Ziman's formula (on r²SCAN's electron-phonon coupling, with PBEsol's spin-orbit correction) predicts that tetragonal Sc3SnO in P4/mbm, #127 has a phonon-limited (1/ρ)(dρ/dT) at T = 300 K of 0.383 % per K.

r²SCAN+rVV10 predicts that trigonal Rb2AgRhCl6 in P-3m1, #164 has a shear modulus of 5 GPa and an E-modulus of 14 GPa.